Calculated properties

r²SCAN run on monoclinic Sr₂RuCuZn₆ in C2/m, +1% biaxial strain parallel to (001) finished: lattice constant a = 11.23 Å, b lattice parameter = 6.507 Å, c-axis lattice parameter = 6.780 Å, density = 5.877 g/cc, nearest-neighbor distance averaged over all atoms = 2.562 Å, shortest Sr nearest-neighbour distance = 3.346 Å